According to transition-state theory on HSE06-D3(BJ)//r2SCAN+rVV10, the reaction O-H* + Si2Cl6 → O-Si(SiCl3)Cl2* + HCl (first ligand exchange; SiCl3 = trichlorosilyl) on amorphous InGaZnO4 with 6.9 OH groups per square nanometer (in-plane supercell area 1.16 nm²) (remark: r2SCAN+rVV10 missed its lab check on barriers; a barrierless path may exist; a more strongly bound state lies off this path; one patch of a glass that a learned potential made; the products lie above the transition state) has a log10 of the rate constant in s⁻¹ from the adsorbed state at 100 °C of 8.0, a log10 of the rate constant in s⁻¹ from the adsorbed state at 200 °C of 9.0, a log10 of the rate constant in s⁻¹ from the adsorbed state at 300 °C of 9.6 and a log10 of the rate constant in s⁻¹ from the adsorbed state at 400 °C of 10.0.
At the transition-state theory on r2SCAN+rVV10 level, the reaction PH2* → PH* + H* (decomposition of an adsorbed fragment; the group's H moves to a surface Ge atom that is two bonds from its site, and its P atom bonds to a surface Ge atom that is two bonds from its site) at the two atoms of one dimer (Ge-PH2 and Ge-H) on Ge(001)-(2×1) with no spectator adsorbates around the reaction site (in-plane supercell area 2.56 nm²) (remark: this method missed its lab check on barriers; a bare dimer is flat rather than buckled in some state; a spin crossing wasn't calculated) shows a log10(k/s⁻¹) at 300 °C of 2.7, a log10(k/s⁻¹) at 400 °C of 4.2 and a log10(k/s⁻¹) at 500 °C of 5.3.
According to transition-state theory on ωB97M-V//r2SCAN+rVV10, the etch step (*O)3Si(OH) + HF(g) + HF(g) → (*O)3SiF + HF(g) + H2O(g) (HF replacing OH, with a second HF as the proton's relay) on hydroxylated α-cristobalite SiO2(101) with 4.9 single silanols per nm² (1.63 nm² slab cell) (remark: r2SCAN+rVV10 missed its lab check on barriers; the products lie above the transition state) has a log10 of the rate constant (s⁻¹) from the adsorbed state at 25 °C of -1.8, a log10 of the rate constant (s⁻¹) from the adsorbed state at 250 °C of 3.9 and a log10 of the rate constant (s⁻¹) from the adsorbed state at 600 °C of 6.8.
According to transition-state theory on r2SCAN+rVV10, the etch step *NbOF + *F → NbOF2(g) (the Nb is an adatom, and takes F from the terrace) on Nb(110) with 0.8×10¹⁴ cm⁻² F adsorbed on the terrace (1.23 nm² slab cell) (remark: not checked against measurements; a higher saddle may lie on the way; the products lie above the transition state) has a log10(k/s⁻¹) for barrier crossing at 25 °C of 1.7, a log10(k/s⁻¹) for barrier crossing at 250 °C of 6.5 and a log10(k/s⁻¹) for barrier crossing at 600 °C of 9.1.